DFT results

At the DFT-r2SCAN level, neutral Srᵢ in Zn₂Sr₂Sb₂O (#194) (42-atom cell) (remark: doubtful) shows a cell spin magnetic moment of 0.378 μB and a largest atomic spin magnetic moment of 0.009 μB.
According to DFT-r2SCAN, neutral Rbᵢ in RbHS (#160) (36-atom cell) (remark: doubtful) has a cell spin magnetic moment of 0.999 μB.